Computed values

bare Si(100), with buckled dimers (p(2×2)), band of the Si-N stretch of N bonded to two C and Si (mixed with the symmetric N-C stretch of CH3 bonded to N; one mode per cell) at the reacting site after the step SiMe3(NMe2) → SiMe3* + NMe2*, 1.2 nm² cell by r2SCAN+rVV10 (remark: the product may have lower forms) -> harm. freq. 669 cm⁻¹, harmonic wavenumber with deuterium substituted for hydrogen 625 cm⁻¹
gas-phase protonolysis Ti(N(CH3)2)4 + H2O2 → Ti(N(CH3)2)3(OOH) + HN(CH3)2 by ωB97M-V//ωB97X-D3(BJ) -> Eckart transmission coefficient for the highest-energy transition state at 100 °C 1, Eckart transmission coefficient for the highest-energy transition state at 200 °C 1, Eckart transmission coefficient for the highest-energy transition state at 300 °C 1, Eckart transmission coefficient for the highest-energy transition state at 400 °C 1
wurtzite gallium mononitride, complex of a substitutional Mn impurity at the Ga site and a substitutional Sc impurity at the Ga site, charge 0, spin 2, about Cs symmetry, nucleus: Mn with 4 N at 1.92 to 2.04 Å, part of the defect and with the most spin by HSE06 -> net unpaired spin inside the atomic Voronoi polyhedron 3.794 electrons, PAW-sphere s spin population of the atom 0.025 electrons, Np↑ − Np↓ in the atom's PAW sphere 0.054 electrons, d contribution to the site's PAW-sphere spin magnetisation 3.628 electrons
PtAl2 (Fm-3m), fluorite-type structure, in shear on (111) along [-1-12], other stresses relaxed by r²SCAN (remark: past the first instability in r2SCAN) -> elastic strain energy per atom at a shear strain of 10.5% 18.2 meV atom⁻¹, elastic strain energy per atom at a shear strain of 11.8% 22.1 meV atom⁻¹, elastic strain energy per atom at a shear strain of 12.9% 25.3 meV atom⁻¹, elastic strain energy per atom at a shear strain of 14% 28.4 meV atom⁻¹, elastic strain energy per atom at a shear strain of 17.5% 36.5 meV atom⁻¹
CH2N* → HCN* + H* step on a θ-CuAl2(101) slab with mixed Al/Cu termination by r2SCAN+rVV10//rev-vdW-DF2 (remark: the same calculation in rev-vdW-DF2 missed its lab check) -> intrinsic activation energy of the surface step, from the adsorbed reactant 1.20 eV
amorphous Al2O3 on amorphous InGaZn4O7, O atom (bonded to 1 Al at 1.80 Å, 1 Ga at 1.90 Å and 2 Zn at 2.01 to 2.19 Å; 2.6 Å from the defect's centre; 0.4 Å into the amorphous Al2O3 from the interface) at an O vacancy with added N (charge +2; spin moment 1 μB; 0.6 Å into the amorphous InGaZn4O7 from the interface) in a stack by HSE06 ΔSCF (remark: atoms' shifts narrowly missed their lab check; one small model of the interface; the mean of any spin-split line; includes a wider rearrangement of the stack) -> O 1s XPS peak shift toward higher binding energy from the average position inside the amorphous Al2O3 before the defect is introduced 0.59 eV
the reaction SiF3I* → SiF3* + I* on Co/Si-terminated CoSi2(110) by RPBE//rev-vdW-DF2 (remark: the reactant is unbound in this method, so this means little) -> intrinsic activation energy of the surface step, from the adsorbed reactant 0.49 eV
single Mo atom adsorbed on a pseudomorphic Pd bilayer on W(110) by r2SCAN+rVV10 (remark: not checked against measurements; the adatom is metastable, as it's lower once it enters or rearranges the surface; it may sink or react before it hops; a lower route may have been missed; probably depends on the cell's size; the added element's arrangement is assumed) -> hopping diffusion barrier E_hop along the lowest-barrier direction 0.685 eV